bare (0001)-oriented Ru relative to (0001)-oriented β-Si3N4 with surface group densities of 6.0 nm⁻² for OH and 6.0 nm⁻² for NH, initial uptake of (2,4-dimethylpentadienyl)(ethylcyclopentadienyl)ruthenium with no inhibitor, precursor pressure of 10 Pa / transition-state theory on rev-vdW-DF2//r2SCAN+rVV10 (no better than guessing on published processes) (remark: this method missed its lab check on sticking probabilities; first steps on ideal surfaces, not a film's selectivity; the slab has a lower form; this approach missed its lab check on selectivity; uptake on Ru(0001) may be too high) / log₁₀ of the uptake-rate ratio of Ru(0001) to hydroxylated Si3N4 at 150 °C 12.8 / log₁₀ of the uptake-rate ratio of Ru(0001) to hydroxylated Si3N4 at 250 °C 10.0 / log₁₀ of the uptake-rate ratio of Ru(0001) to hydroxylated Si3N4 at 350 °C 8.2